O vacancy with 2 added H atoms near the amorphous Al₂O₃/amorphous InGaZn₄O₇ interface (distance from interface 1 into the amorphous Al₂O₃: 0.2 Å) was studied in TASK (remark: one site in one model; shallow levels aren't counted; the passivant doesn't stay bonded at the defect; a nearby site is lower; a lower state of another sort isn't counted; its depth differs with its charge), where its stable charge state at the VBM of amorphous InGaZn₄O₇ equals 4 e and its charge state of lowest formation energy at the conduction band minimum of amorphous InGaZn₄O₇ equals 0.00 e. Zn on Hf's site near the interface of amorphous HfO2 on amorphous InGaZn4O7 (4.7 Å into the amorphous HfO2 from interface 1, at a site bonded to 7 O) was studied in HISS (remark: one site in one model; shallow levels aren't counted; its depth differs with its charge), where its stable charge state at the VBM of amorphous InGaZn₄O₇ equals 0.00 e and its charge state of lowest formation energy at the conduction band minimum of amorphous InGaZn₄O₇ equals -2 e.